GGA-PBEsol gives a single Sn adatom at a type-A step edge (square microfacet) of Ru(0001) a d_NN(Ru) at the step foot of 2.75 Å, a Bader atomic charge at the step foot of 0.33 e and a magnitude of the Hirshfeld spin moment at the step's foot of 0.00 μ_B.